- orthorhombic CrSeI (No. 63): r2SCAN+rVV10 shifted to the HSE06 gap refractive index extrapolated to infinite wavelength 2.95, electronic part of the relative permittivity (εel) 8.69, real part of the complex refractive index at 589 nm 3.05, birefringence Δn at long wavelengths 0.809, double refraction for 589 nm light 0.853, direct absorption onset at α = 1 μm⁻¹ 1.09 eV
- monoclinic SrIn2Ge (No. 11): r²SCAN occupation n_4p per Ge atom 3.0, centroid of the occupied Ge 4p PDOS (EF = 0) -3.22 eV
- tetragonal MgAu2Al (No. 123): r²SCAN unscreened Drude plasma frequency ħω_p 8.17 eV, minimum unscreened ħω_p over polarizations 7.21 eV, lowest-energy plasmon 15.13 eV, plasmonic FOM (−Re ε/Im ε) at 633 nm 1.5, opaque-surface solar absorptance α_sol 18 %, visible light transmittance of a 10 nm film 18 %
- Rh2GeP (P21/c): r²SCAN ΔEf -0.71 eV/atom